Formula	Symmetry	Case	Method	Result	experiment
Ni20Si12N	P-31m	spin-paired calculation	r2SCAN meta-GGA	calculated density 7.02 g/cc; energy of cohesion 5.05 eV/atom; N(EF) 0.357 per eV per atom	-
TaNiB	P-62m	-	r2SCAN meta-GGA	calculated density 12.73 g/cc; energy relative to competing phases 72 meV/atom; energy of cohesion 6.87 eV/atom; N(EF) 0.27 per eV per atom	-
Zr2PbN	P63/mmc	-	r2SCAN+rVV10	calculated density 9.46 g/cc; energy relative to competing phases 44 meV/atom; energy of cohesion 6.12 eV/atom; N(EF) 0.44 per eV per atom	-
CrGa31Sb24As8	Cm	-	r2SCAN+rVV10	calculated density 5.54 g/cc; energy relative to competing phases 36 meV/atom; energy of cohesion 3.19 eV/atom; N(EF) 0.03 per eV per atom	-
Mg2CdO3	P-3m1	-	r2SCAN meta-GGA	calculated density 5.49 g/cc; energy relative to competing phases 53 meV/atom; energy of cohesion 4.52 eV/atom	-
V4O9	Pnma	-	r2SCAN+U	calculated density 3.82 g/cc; energy relative to competing phases 9 meV/atom; N(EF) 0.10 per eV per atom	density 3.77 g/cm³ (orthorhombic, X-ray density)
La4Ru	Pbcm	-	r2SCAN meta-GGA	calculated density 6.56 g/cc; energy relative to competing phases 72 meV/atom; energy of cohesion 4.58 eV/atom; N(EF) 1.13 per eV per atom	-
strontium nickel molybdate	I4/m	-	r2SCAN+U+rVV10	calculated density 5.86 g/cc; energy relative to competing phases -32 meV/atom	-
CrHf3S8	R-3m	-	r2SCAN+rVV10	calculated density 5.41 g/cc; energy relative to competing phases 92 meV/atom; energy of cohesion 5.52 eV/atom; N(EF) 0.50 per eV per atom	-
Sc4Sb3Se	Cmmm	-	r2SCAN+rVV10	calculated density 5.42 g/cc; energy relative to competing phases 13 meV/atom; energy of cohesion 4.80 eV/atom; N(EF) 0.28 per eV per atom	-
PtIn6Ga2O8	Fm-3m	-	r2SCAN meta-GGA	calculated density 7.57 g/cc; energy relative to competing phases -36 meV/atom; energy of cohesion 4.50 eV/atom	-
schafarzikite-type NiSb2O4	-	-	r2SCAN+U	calculated density 5.75 g/cc; energy relative to competing phases -28 meV/atom	-